Formula & Space group & Functional & Result \\
\hline
LaCuMgFeO6 & Pc & r2SCAN+U & electron effective mass m* 1.20 m_0 \\
In₄AgRh₅ & No. 123 & r2SCAN & average net Bader charge per Rh atom -0.57 e; average net Bader charge per Ag atom 0.02 e; average net Bader charge per In atom 0.71 e \\
Pd2Pt2P & Ccc2 & r2SCAN & theoretical band gap with SOC 0.00 eV \\
FeCuTlSe₂ & No. 119 & r2SCAN & electron effective mass m* 1.70 m_0 \\
BaAu2Ga & Pnma & r2SCAN & Ga quadrupolar coupling magnitude 25.1 MHz; maximum gallium nuclear quadrupole resonance (NQR) frequency 12.7 MHz \\
CuMg14ZnO16 & Pmmm & r2SCAN+U & Cu 3d electron count per atom (filled states) 9.2; occupied Cu 3d band centre relative to the VBM -3.76 eV; Zn 3d electron count per atom (filled states) 9.9; occupied Zn 3d band centre relative to the VBM -5.37 eV; O 2p electron count per atom (filled states) 5.5; occupied O 2p band centre relative to the VBM -2.96 eV \\
WGd₂O₆ & No. 15 & r2SCAN & atomic volume 13.2 Å^3/atom \\
NpU₃Na₃N₈ & No. 166 & r2SCAN & enthalpy of formation -1.22 eV/atom \\